Calculated properties

Within r2SCAN+rVV10//rev-vdW-DF2, ring cleavage of surface-bound cyclo[CCHCH(O)CHCHCH] to give the open-chain species CHCHCHCCHCHO* on Ir(111) (remark: the same calculation in rev-vdW-DF2 missed its lab check) is found to have a forward barrier E$_a$,fwd, referenced to the adsorbed reactant of 1.11 eV.
Within r2SCAN+rVV10, the reaction MoCl5 → MoCl4* + Cl* at a full inhibitor layer of HCOOH (bound by HCOOH → CHO2* + ½ H2; 7.4 per nm²) on bare tungsten(110) (1.48 nm² of surface per supercell) (remark: not checked against measurements; from a constrained structure, not a true saddle; the inhibitors move aside, over an unknown barrier; the top may be a constrained point on the way into the layer) is found to have a TS energy relative to separated reactants of -0.88 eV and a change in transition-state energy on inhibition, inhibited minus uninhibited, most favourable site on each surface of 5.88 eV.
Within DD-RSH-CAM, the point defect Al$_{i}$ in α-Si$_3$N$_4$ (remark: a lower state may be missing; this method missed its lab check) is found to have a (2+/3+) charge transition level above the VBM of 2.53 eV and a (2+/3+) charge transition level below the CBM of 4.72 eV.
a free-standing (100) slab of tetragonal (P42/nmc) Hf$_{0.5}$Zr$_{0.5}$O$_2$ with 8 cation layers (indexed using lattice parameters 3.6, 3.6 and 5.2 Å, alternating planes of hafnium and zirconium, uptake of 2 H$_2$O per 37 Å² cell on each face) was studied in one-shot HSE06 on r2SCAN+rVV10 orbitals and geometries (remark: not checked against measurements; sensitive to the arrangement of H; the k-mesh can miss a band edge), where its electron affinity (EA) based on the bulk conduction band edge, averaged over the top and bottom surfaces equals 0.29 eV.
An O atom (bonded to 2 Ga and 1 Zn; to 3 Ga without the defect; 1.62 Å from the defect) at an O vacancy (charge 0; the missing O was bonded to 2 Ga and 1 Zn; nearest metals Ga at 1.1 Å, Zn at 2.1 Å, Ga at 2.8 Å, Ga at 3.0 Å and Ga at 3.2 Å) in am-InGaZnO$_4$ was studied in LAK on r2SCAN geometries (remark: such values missed their lab check; a learned potential made the glass), where its electric quadrupole coupling constant C_Q of the O-17 nucleus equals 4.13 MHz.
Within HSE06 on r2SCAN+rVV10 geometries, layered hexagonal (held flat) AlN with Li on 16.7% of the cation sites and V on 16.7% of the cation sites (stress-free, one quasi-random Al32Li8V8N48 cell) (remark: not checked against measurements; an electronic state is unsure) is found to have a VBO vs. wurtzite phase, anion-site alignment of -0.28 eV and a shift of the conduction band minimum from its wurtzite-phase value, referenced to the anions of -0.13 eV.
Within B2GP-PLYP-D3(BJ)//ωB97X-D3(BJ), the reaction POBr$_3$(g) + e⁻ → POBr$_2$(g) + Br⁻(g) (remark: not checked against measurements) is found to have a thermochemical threshold at 0 K of -0.46 eV.
bare buckled-dimer Ge(100), p(2×2) cell, following HBr adsorption to 1.6 × 10¹⁴ molecules cm⁻² (periodic surface cell, 1.28 nm² in area) was studied in r2SCAN+rVV10 (remark: from a provisional projection), where its mean ICOHP per Br–Ge bond, added Br with 1 Ge neighbours equals -5.60 eV and its mean Br-Ge bond order (ICOBI) for added Br bonded to 1 Ge equals 0.89.